DFT results

At the DFT (PBEsol) level, CsCl-type RuAl with a Σ33 (714)[112̄] symmetric tilt grain boundary (remark: not checked against measurements) shows a grain boundary energy of 1.764 J/m². At the DFT-LDA level, charge-compensated Zn-doped tetragonal ZrO₂ (P42/nmc) with Zn on 3.12% of cation sites and vacancies on 1.56% of O sites (epitaxial constraint: polar phase (111), biaxial strain -2%, orientation of lowest energy for this phase, 1 SQS, Zr₃₁ZnO₆₃) (remark: not checked against measurements) shows a shortest edge of the pseudocubic cell of 5.014 Å, a middle edge of the pseudocubic cell of 5.015 Å and a longest edge of the pseudocubic cell of 5.100 Å. At the r2SCAN molecular dynamics level, one impact of a neutral 25 eV Ar atom on Cl-modified Si(100) (10.2 Cl nm⁻² added to the bare p(2×2) buckled-dimer reconstruction) (incident along the normal, aimed at a point 0.1 Å from the highest atom, which is Cl, on a line that passes 0.10 Å from Cl 1.0 Å above the top and 1.68 Å from Si at the top, slab at 0 K) (remark: one trajectory, not a mean) shows a kinetic energy of the atoms that stay (at the run's end, after 505 fs) of 7.53 eV, a gain in potential energy (at the run's end, after 505 fs) of 11.82 eV and an energy carried off by the damping that stands for the surrounding solid (at the run's end, after 505 fs) of 5.58 eV. According to optB88-vdW//rev-vdW-DF2, NO adsorbed on N/Ti-terminated TiN(100) (remark: the same calculation in rev-vdW-DF2 missed its lab check on binding energies) has a harmonic free energy of adsorption at 10 Pa (200 °C) of -0.75 eV, a harmonic free energy of adsorption at 10 Pa (300 °C) of -0.50 eV and a harmonic free energy of adsorption at 10 Pa (400 °C) of -0.24 eV. According to harmonic transition-state theory on optB88-vdW//rev-vdW-DF2, SiI₃(ads) → SiI₂(ads) + I(ads) on Si-terminated NiSi₂(111) (remark: the same calculation in rev-vdW-DF2 missed its lab check on barriers; an earlier saddle may be higher; no saddle was found on the path; a reactant or product has no intact minimum) has a log10 of the forward rate constant in s⁻¹ (200 °C) of 13.0, a log10 of the forward rate constant in s⁻¹ (300 °C) of 13.1 and a log10 of the forward rate constant in s⁻¹ (400 °C) of 13.1. At the RPBE//rev-vdW-DF2 level, AlH(CH3)2 adsorbed on Al-terminated θ-CuAl2(001) precovered with 15.7 Al per nm² (supercell area of 1.46 nm²) (remark: the same calculation in rev-vdW-DF2 missed its lab check on clean surfaces) shows an adsorption energy (negative if bound) of -0.70 eV and a change in adsorption energy from the clean surface (positive if weaker) of 0.27 eV. At the HSE06 hybrid DFT level, a Sr atom occupying a B lattice site (Sr_B) in h-boron nitride in P6₃/mmc (remark: not checked against measurements) shows a zero phonon line (electron capture at charge 0) of 3.34 eV, a relaxation energy (electron capture at charge 0) of 0.81 eV, a mean phonon energy (electron capture at charge 0) of 111 meV, a classical barrier to nonradiative capture (electron capture at charge 0) of 1.97 eV, an emission peak if radiative (electron capture at charge 0) of 2.53 eV and an emission width at 300 K (electron capture at charge 0) of 0.72 eV. According to HSE06 + Boltzmann transport with a constant mean free path, SrCu2Sb2 in P4/nmm (r2SCAN structure) (remark: the same calculation in r2SCAN missed its lab check; so anisotropic that a polycrystal's value can lie far from the mean) has an ordinary weak-field Hall coefficient at 295 K (negative if electron-like) (field along a) of 6.75 ×10⁻¹⁰ m³/C, an ordinary weak-field Hall coefficient at 295 K (negative if electron-like) (field along c) of 2.85 ×10⁻¹⁰ m³/C and an ordinary weak-field Hall coefficient at 295 K (negative if electron-like) (averaged over directions) of 5.45 ×10⁻¹⁰ m³/C. At the transition-state theory on RPBE with r2SCAN+rVV10's prefactor level, a single Cu atom adsorbed on a pseudomorphic Pd bilayer on Mo(110) (remark: not checked against measurements; the adatom is partly embedded, or the surface buckles under it; probably depends on the cell's size; the added element's arrangement is assumed; the prefactor is assumed, and may be tenfold off) shows a rate per path of exchange with a surface atom (25 °C) of 0.00014 s⁻¹, a rate per path of exchange with a surface atom (100 °C) of 0.27 s⁻¹, a rate per path of exchange with a surface atom (250 °C) of 1600 s⁻¹ and a rate per path of exchange with a surface atom (400 °C) of 190000 s⁻¹. According to transition-state theory on rev-vdW-DF2//r2SCAN+rVV10 (no better than guessing on published processes), the initial uptake of Mo(CO)6 after the inhibitor pivalic acid (100 Pa; a full layer wherever it stays) on bare Mo(110) versus amorphous SiO2 with 4.1 OH per nm² (precursor at 10 Pa) (remark: this method missed its lab check on sticking probabilities; first steps on ideal surfaces, not a film's selectivity; one patch of a glass that a learned potential made; the limits are for a further step that takes 1 s or no time; the slab has a lower form; this approach missed its lab check on selectivity; uptake on Mo(110) is rough) has a lower limit of log10 of the uptake rate on Mo(110) over that on SiO2 (150 °C) of -12.8 and a upper limit of log10 of the uptake rate on Mo(110) over that on SiO2 (150 °C) of -1.9. At the r2SCAN meta-GGA level, a Zn atom (bonded to 5 O; 2.91 Å from the defect) at interstitial H (charge -1; as a hydroxyl; nearest metals Zn at 2.3 Å, In at 2.6 Å, Zn at 2.9 Å, In at 2.9 Å and Ga at 2.9 Å) in InGaZnO₄ (amorphous, low density, 5.53 g/cm³) (remark: not checked against measurements; a learned potential made the glass; metals trap two of the electrons, and in HSE06 such forms are almost never as stable as charge +1; without the cell's charged background, about 0.2 eV higher per unit of positive charge; with the core hole its sign may differ) shows an initial-state Zn 1s binding-energy shift (relative to its element's mean in the defect-free film) of -0.13 eV and an initial-state Zn 1s binding-energy shift (relative to the same atom without the defect) of 0.03 eV. According to ωB97M(2)//PBE0-D3(BJ), the gas-phase reaction SnMe3(NMe2) → SnHMe3 + MeN=CH2 (remark: not checked against measurements) has an activation enthalpy at 298 K (one step) of 258.3 kJ/mol. At the rev-vdW-DF2 level, RuCp adsorbed on Ru(10-11) (remark: this method missed its lab check) shows a formation energy (against Ru(s), CH4(g) and H2(g)) of 4.30 eV. At the r2SCAN meta-GGA level, an O atom (bonded to 2 In and 1 Ga; to 2 In and 2 Ga without the defect; 2.73 Å from the defect) at interstitial H (charge -1; as a hydroxyl; nearest metals Ga at 2.4 Å, Ga at 2.4 Å, In at 2.5 Å, In at 2.6 Å and Ga at 3.0 Å) in amorphous oxide of In and Ga in the atomic ratio 1:5 (remark: such values missed their lab check; a learned potential made the glass; metals trap two of the electrons, and in HSE06 such forms are almost never as stable as charge +1) shows a quadrupole coupling C_Q of ¹⁷O of 4.74 MHz and a field-gradient asymmetry η of 0.57. At the ωB97M-V//ωB97X-D3(BJ) level, the ionizing electron–AlH₂(NH₂) collision in the gas phase that yields the AlH₂ cation, a neutral NH₂ fragment and 2 free electrons (remark: not checked against measurements) shows a thermochemical threshold energy at 0 K of 11.69 eV. At the ωB97M-V/SMD//B3LYP-D4 level, the intermediate of the In(OH)₂(H₂O)-SbH₂ + HBr reaction (InSb cluster model, In–Sb cleavage, in water) (3 further explicit waters, etchant at 1 mol/L, its parts already together, direct path with no adduct; at this point: with the bond whole and no new group other than water on the metal) shows a In-Sb Wiberg bond order (bond to the leaving group) of 0.67, an intrinsic atomic orbital charge on the central In of 1.41 e and an intrinsic atomic orbital charge on the leaving Sb of 0.62 e. At the HSE06-D3(BJ)//r2SCAN+rVV10 level, the reaction O-H* + Ru(cymene)(chd) → O-Ru(chd)(cymene·H)* (Ru(cymene)(chd) = (1,3-cyclohexadiene)(p-cymene)ruthenium) at a full inhibitor layer of acetic acid (bound by AcOH + OH* → C2H3O2* + H2O; 3.4 per nm²), less one molecule per cell, on OH-terminated amorphous SiO₂ (4.1 OH nm⁻²) (surface cell area 1.45 nm²) (remark: not checked against measurements; an unconfirmed saddle; one patch of a glass that a learned potential made; the slab has a lower form) shows a transition-state energy (relative to the separated reactants) of 1.34 eV, an activation barrier (from the adsorbed state) of 2.33 eV and a shift of the transition-state energy by the inhibitor (inhibited less uninhibited surface, each at its best site) of 0.98 eV. According to RPBE//rev-vdW-DF2, the formation of acac* and Si(CH₃)₂* from Si(CH₃)₂(OC(CH₃)(CHC(CH₃)(O)))* on the (0001) surface of cobalt (acac: acetylacetonate) has an activation barrier from the adsorbed reactant of 0.81 eV. According to RPBE on r2SCAN+rVV10 geometries, isolated Rh atom on a suspended pristine 1T-TiS₂ monolayer (remark: the same calculation in r2SCAN+rVV10 missed its lab check) has a binding energy (at its deepest site, against the free atom, positive if bound) of 4.10 eV and an energy relative to the free atom (at the transition state for passing through) of -2.42 eV. At the r2SCAN+rVV10 level, wurtzite AlN with Mg on 8.33% of the cation sites and Hf on 8.33% of the cation sites ((0001) film at +1% biaxial strain, one quasi-random Al40Mg4Hf4N48 cell) shows a density of 4.025 g/cm³, an effective polar phonon frequency (perpendicular to c) of 630 cm-1 and an effective polar phonon frequency (along c) of 537 cm-1. According to rev-vdW-DF2 on r2SCAN+rVV10 geometries, single Hf atom on suspended single-layer 1H-WS₂ with one V_S in the top face (remark: the same calculation in r2SCAN+rVV10 missed its lab check) has a binding energy (at its deepest site, against the free atom, positive if bound) of 6.14 eV, an energy relative to the free atom (at the transition state for passing through) of 0.27 eV, an energy relative to an adatom on the pristine sheet (at its deepest site) of -4.12 eV and an energy relative to an adatom on the pristine sheet (at the transition state for passing through) of 2.29 eV. According to r2SCAN meta-GGA, an As vacancy defect (Vac_As) in zinc-blende gallium arsenide (charge +1, atom: Ga with 3 As at 2.40 Å, 2.9 Å from the defect) (remark: the vacancy's electrons may be shared out unevenly) has a Bader charge of Ga (ground state) of 0.61 e and a change in the Bader charge of Ga (from the perfect crystal) of -0.06 e. At the r2SCAN+rVV10 level, one N2 molecule in organosilicate glass (SiCOH) with one methyl group to three Si (modelled as Si30C10O55H30) (at one cell's bottleneck, centred 1.83 Å from the nearest atom of the undisturbed glass, closest contact N to H 2.46 Å) (remark: the glass is a bond-switching model) shows a length of the hop over the barrier of 5.2 Å, a largest net move of an atom of the glass in the hop over the barrier of 1.0 Å, a barrier of that single hop from its shallower side (at coarser settings) of 0.32 eV and a barrier of that single hop from its deeper side (at coarser settings) of 0.42 eV. According to transition-state theory on optB88-vdW//r2SCAN+rVV10 (no better than guessing on published processes), the initial uptake of (2,4-dimethylpentadienyl)(ethylcyclopentadienyl)ruthenium after the inhibitor acetic acid (100 Pa; a layer with a one-molecule gap in each cell wherever it stays, which leaves SiOCH with none) on bare Ru(0001) vs. methylated amorphous SiO₂ standing in for SiOCH, σ(Si-CH₃) = 2.8 nm⁻², σ(OH) = 1.4 nm⁻² (gas-phase precursor at a pressure of 10 Pa) (remark: r2SCAN+rVV10 missed its lab check on sticking probabilities; first steps on ideal surfaces, not a film's selectivity; one patch of a glass that a learned potential made; the slab may have a lower form; this approach missed its lab check on selectivity; uptake on Ru(0001) is rough; uptake on SiOCH may be too low) has a log10 of the uptake rate on Ru(0001) over that on SiOCH (250 °C) of -6.6 and a log10 of the uptake rate on Ru(0001) over that on SiOCH (350 °C) of -5.9.